Calculated properties

HSE06 on r2SCAN geometries run on reduced-density amorphous InGaZnO4 (ρ = 4.75 g cm⁻³), O vacancy holding two H (charge +1; as two H on metals; the missing O was bonded to 1 In and 3 Zn; nearest metals Zn at 1.8 Å, In at 2.0 Å, Zn at 2.1 Å, Zn at 3.0 Å and Zn at 3.1 Å) (remark: not checked against measurements; a learned potential made the glass; the structure isn't a minimum in HSE06; this form is never the stable one in HSE06) finished: overall ESR hyperfine broadening from In, Ga and H nuclei (standard deviation σ) = 27.9 mT, square root of the second central moment of the full EPR spectrum due to In, Ga and H hyperfine interactions without the nucleus contributing most = 19.8 mT, spin participation ratio (as a fraction of a cell of about 170 atoms) = 0.023
HSE06 ΔSCF on r2SCAN+rVV10 geometries run on amorphous SiO2 with 4.1 OH per nm², C atom (in a molecule with no bond to the surface; bonded to H and 2 C; one of 3 alike) of intact adsorbed pyridine, coverage 0.69 per nm² (remark: not checked against measurements; one small patch, and a learned potential made the glass; the surface is metastable, as it has a lower form) finished: core-level C 1s binding-energy shift (relative to C bonded to H and 2 C in gaseous pyridine, 1.39 and 1.39 Å from its heavy neighbours) = -0.15 eV